First-principles data

Compound; Case; Theory; Remark; Shortest adsorbate–surface Cl–Ta distance (Cl of the adsorbate, Ta of the surface) [Å]; Shortest adsorbate–surface O–Ta distance (O of the adsorbate, Ta of the surface) [Å]; Height of the precursor's Mo relative to the undisturbed layer's topmost non-H atom [Å]; Adsorbate net charge from Bader analysis [e]
distorted bare cubic TaN(100) surface; "MoO2Cl2 adsorbed on a full inhibitor layer of (dimethylamino)trimethylsilane (bound by SiMe3(NMe2) → SiC5H14N* + ½ H2; 1.9 per nm²), supercell area of 1.54 nm²"; r²SCAN+rVV10; "its electronic state is in doubt; the ideal slab's distortion is peculiar to this cell"; 2.44; 1.89; -3.0; -1.95